orthorhombic CaY2ScAl3HfO12 (Ibca) / r2SCAN / compression modulus: 161 GPa
monoclinic RbGaH3 (P21/c) / r2SCAN / compression modulus: 13 GPa
YSiO (R-3m) / PBEsol / compression modulus: 104 GPa
triclinic NiNb7V7AsO32 (P1) / r²SCAN+U / compression modulus: 223 GPa
ZnBe2Te3 (P61) / r²SCAN+rVV10 / compression modulus: 57 GPa
trigonal KIrSeS (P-3m1) / r2SCAN / compression modulus: 71 GPa
hexagonal Zn2ScAlO5 (P63/mmc) / r2SCAN / compression modulus: 181 GPa
orthorhombic Ca12Cr11TaO48 (C222) / r²SCAN+U / compression modulus: 80 GPa